- SiO2(101) (α-cristobalite, 4.9 single silanols/nm²), band of the O-H stretch of weakly hydrogen-bonded OH bonded to Si (the lower in wavenumber of 2 such; one mode per cell) at the reacting site before the step O-SiMe3* + ZrCl4 → O-ZrCl3* + SiMe3Cl (earlier: SiMe3(NMe2) binds at O-H and loses NMe2 as HNMe2), in-plane cell area of 1.6 nm²: rev-vdW-DF2 average interatomic distance in the bonds that stretch 0.981 Å